HSE06 gives H<sub>i</sub> in beta-silicon nitride (P6<sub>3</sub>/m, No. 176) (spin state with total moment 1 μB for defect charge 0 and 0 μB for defect charge -1, metastable form of the defect at charge -1) (remark: one charge is never the lowest (negative U); such values missed their lab check) a relaxation energy in charge state 0, from the equilibrium geometry of charge state -1 of 2.06 eV and a relaxation energy in charge state -1, from the equilibrium geometry of charge state 0 of 1.61 eV.
HISS predicts that a V<sub>O</sub>-P<sub>Si</sub> pair in alpha-quartz silica (spin state with total moment 0 μB for defect charge +3 and 1 μB for defect charge +2, metastable form of the defect at charge +3) (remark: the pair isn't bound at some charges; an unsure charge correction; such values missed their lab check) has a relaxation energy in charge state +3, from the equilibrium geometry of charge state +2 of 2.58 eV, a Huang–Rhys factor on the q = +3 potential energy surface, starting from the q = +2 structure of 70, a 1D effective phonon energy ħΩ, charge +3, +3/+2 CCD of 33 meV, a relaxation energy in charge state +2, from the equilibrium geometry of charge state +3 of 3.57 eV, a Huang–Rhys factor on the q = +2 potential energy surface, starting from the q = +3 structure of 73 and a 1D effective phonon energy ħΩ, charge +2, +3/+2 CCD of 46 meV.
DD-r2SCAN predicts that a H<sub>i</sub>-Ge<sub>Ga</sub> pair in wurtzite gallium nitride (spin state with total moment 1 μB for defect charge +1 and 0 μB for defect charge 0, metastable form of the defect at charge +1) (remark: one charge is never the lowest (negative U); the pair isn't bound at some charges; such values missed their lab check) has a relaxation energy in charge state +1, from the equilibrium geometry of charge state 0 of 1.05 eV, a Huang–Rhys factor on the q = +1 potential energy surface, starting from the q = 0 structure of 25, a 1D effective phonon energy ħΩ, charge +1, +1/0 CCD of 38 meV, a relaxation energy in charge state 0, from the equilibrium geometry of charge state +1 of 1.32 eV, a Huang–Rhys factor on the q = 0 potential energy surface, starting from the q = +1 structure of 25 and a 1D effective phonon energy ħΩ, charge 0, +1/0 CCD of 50 meV.
HSE06 predicts that Mn<sub>Ga</sub> in IGZO (P2/m, No. 10) (ordered cations, spin moment of 2 μB in the +2 charge state and 3 μB in the +1 charge state) (remark: from an extrapolated curve; such values missed their lab check) has a relaxation energy in charge state +2, from the equilibrium geometry of charge state +1 of 1.05 eV and a Huang–Rhys factor on the q = +2 potential energy surface, starting from the q = +1 structure of 26.
DD-r2SCAN predicts that Ru<sub>Hf</sub> in m-hafnium oxide (overall spin moment 1 μB when the defect charge is -1, 0 μB when it is -2) (remark: such values missed their lab check) has a relaxation energy in charge state -1, from the equilibrium geometry of charge state -2 of 0.97 eV, a Huang–Rhys factor on the q = -1 potential energy surface, starting from the q = -2 structure of 21, a 1D effective phonon energy ħΩ, charge -1, -1/-2 CCD of 40 meV, a relaxation energy in charge state -2, from the equilibrium geometry of charge state -1 of 0.93 eV, a Huang–Rhys factor on the q = -2 potential energy surface, starting from the q = -1 structure of 21 and a 1D effective phonon energy ħΩ, charge -2, -1/-2 CCD of 37 meV.
HSE06 predicts that N on C's site next to interstitial H in 4H-SiC (P63mc) (on the quasi-cubic site of C, net spin 0 μB at charge +2 and 1 μB at charge +1) (remark: a lower electronic state was found; it has rearranged away from the named sites; one charge is never the lowest (negative U); the pair isn't bound at some charges; from an extrapolated curve; such values missed their lab check) has a relaxation energy in charge state +1, from the equilibrium geometry of charge state +2 of 1.41 eV.
HISS predicts that Os<sub>Zr</sub> in monoclinic zirconia (P2<sub>1</sub>/c, No. 14) (spin state with total moment 1 μB for defect charge -3 and 0 μB for defect charge -4, metastable form of the defect at charge -3) (remark: one charge is never the lowest (negative U); such values missed their lab check) has a relaxation energy in charge state -3, from the equilibrium geometry of charge state -4 of 0.99 eV, a Huang–Rhys factor on the q = -3 potential energy surface, starting from the q = -4 structure of 23, a 1D effective phonon energy ħΩ, charge -3, -3/-4 CCD of 36 meV, a relaxation energy in charge state -4, from the equilibrium geometry of charge state -3 of 0.98 eV, a Huang–Rhys factor on the q = -4 potential energy surface, starting from the q = -3 structure of 22 and a 1D effective phonon energy ħΩ, charge -4, -3/-4 CCD of 38 meV.
HISS predicts that Au<sub>i</sub> in diamond cubic silicon (Fd-3m, No. 227) (spin state with total moment 1 μB for defect charge 0 and 0 μB for defect charge -1, metastable form of the defect at charge 0) (remark: one charge is never the lowest (negative U); such values missed their lab check) has a relaxation energy in charge state 0, from the equilibrium geometry of charge state -1 of 0.53 eV.